Calculated properties

- low-density amorphous InGaZnO4 (5.53 g/cm³), O atom (neighbours Zn at 2.09 Å (which has 4 O), In at 2.28 Å (6 O), In at 2.30 Å (6 O), In at 2.40 Å (5 O), In at 2.46 Å (5 O); H at 2.10 Å; 2.1 Å from the defect) with the most spin in its sphere at interstitial H (charge 0; as H on metal; nearest metals Zn at 1.8 Å, In at 2.2 Å, In at 3.0 Å, Zn at 3.1 Å and Zn at 3.3 Å): HSE06 on r2SCAN geometries (remark: a learned potential made the glass; the structure isn't a minimum in HSE06; this form is never the stable one in HSE06) isotropic ¹⁷O hyperfine coupling -70.0 MHz, principal ¹⁷O hyperfine value (smallest in size) -19.0 MHz, principal ¹⁷O hyperfine value (middle in size) -19.0 MHz, principal ¹⁷O hyperfine value (largest in size) -172 MHz